Compound, Space group, System, Theory, Remark, Result
Na2Pd3Pt3GeSi3, Cm, interstitial He, r2SCAN, in a cell of 12 atoms, binding energy of one added He atom -0.76 eV; volume that one added He atom takes up 3.2 Å³
Rb2HgI2Cl2, "P21/m, no. 11", -, r2SCAN+rVV10, -, net moment 0.00 μB/atom
Cu2ZnSiSe4, Pmn21, -, r2SCAN, -, energy of formation -0.49 eV/atom
Sc2HfNi4Ge2Si2, "Immm, no. 71", -, r2SCAN, -, volume 14.3 Å³/atom
Zn2AsBr, "I-42d, no. 122", lithium replacing zinc, "the study of a defect (r2SCAN+rVV10, against HSE06's band edges, with one trapped carrier's self-interaction removed)", -, dopant's formation energy in mid-gap 1.32 eV
(3 1 0) Zn3BeTe4 surface, "P-43m, no. 215", -, r2SCAN, perhaps lowered by a distortion, surface energy 0.48 J/m2
Hf3O, R-3c, (11-23) surface, r2SCAN, -, surface energy 1.99 J/m2
Li2Ag9Te2, P-4m2, -, r2SCAN, -, density 7.63 g/cm³; cohesive energy 2.80 eV/atom; states at Fermi level 0.275 per eV per atom
Nb4O9(O2), "P1, no. 1", -, r2SCAN, -, hole self-trapping energy 0.96 eV; depth of the self-trapped hole's level 2.06 eV
PbTh2O5, "P4/nmm, no. 129", -, HSE06, -, net moment 0.00 μB/atom
Bi2Ge3O9, "P63/m, no. 176", -, r2SCAN+rVV10, -, bulk modulus 58 GPa
RbBi3O5, "P21/c, no. 14", -, r2SCAN, -, energy of formation -1.38 eV/atom
BaPtSn, P213, (110) surface, "BEEF-vdW, on RPBE's structures", -, adsorption energy of H by BEEF-vdW -0.25 eV; adsorption energy of CO by BEEF-vdW -1.17 eV; adsorption energy of H less that of CO by BEEF-vdW 0.92 eV
Cs2GeCl4, C2/m, (310) surface, r2SCAN+rVV10, -, surface energy 0.22 J/m2
(0 0 1) Cs12Ag5BiAuTa5Te20Se4 surface, "F222, no. 22", -, r2SCAN, perhaps lowered by a distortion, surface energy 0.10 J/m2
Tl2ThBr6, "C2/c, no. 15", -, HSEsol, -, energy of formation -1.50 eV/atom
La2MgSnO6, "R-3, no. 148", -, r2SCAN, -, volume 12.9 Å³/atom
(0 0 1) SrAcAlTiO6 surface, "P4/nmm, no. 129", -, r2SCAN, -, surface energy 1.37 J/m2
HgGaO2, "C2/m, no. 12", -, r2SCAN, -, energy of formation -1.37 eV/atom
H-LaBO3, P21/m, -, r2SCAN, -, bulk modulus 111 GPa
Sc6Ta3C8, P-31m, interstitial He, r2SCAN, -, change of the cell's net moment with one He atom added -0.87 μB
Ti8Ir4PtAu3Zn2, Amm2, -, r2SCAN, -, density 12.11 g/cm³; energy above competing phases 68 meV/atom; cohesive energy 5.38 eV/atom; states at Fermi level 0.62 per eV per atom
Ca2MgTe3, "P63/mmc, no. 194", -, DD-RSH-CAM with spin-orbit coupling, -, calculated excess of the least direct gap over the band gap by DD-RSH-CAM 0.61 eV
(0 1 1) Er6Cu2Al surface, "Immm, no. 71", -, r2SCAN, -, surface energy 1.27 J/m2
CsRu2Sb2, "I4/mmm, no. 139", -, r2SCAN, -, net moment 0.00 μB/atom
Hf6Rh7Al16, "Fm-3m, no. 225", -, r2SCAN, -, density 8.10 g/cm³; energy above competing phases -30 meV/atom; cohesive energy 5.47 eV/atom; states at Fermi level 0.55 per eV per atom
Hf2Bi, "I4/mmm, no. 139", -, r2SCAN+rVV10, -, density 13.66 g/cm³; energy above competing phases 77 meV/atom; cohesive energy 5.47 eV/atom; states at Fermi level 0.74 per eV per atom
TaW3B4, "Pmm2, no. 25", -, RPBE, −1.16 eV and −1.46 eV on other faces, adsorption energy of N by RPBE -0.95 eV
Sr15SnW8O40, "P1, no. 1", -, r2SCAN, -, energy of formation -2.89 eV/atom
(0 0 1) Zr3In surface, "Pmma, no. 51", -, r2SCAN, -, surface energy 1.28 J/m2
Ta, "P6/mmm, no. 191", -, r2SCAN, the magnetic order is undecided, largest atomic moment 0.07 μB; magnetisation 0.02 T; size of the spin polarisation at Fermi level 6 %; lead of parallel spins over the best other order 0.2 meV per magnetic atom
(20-21) HfCu3 surface, "P63/mmc, no. 194", -, r2SCAN, -, surface energy 1.75 J/m2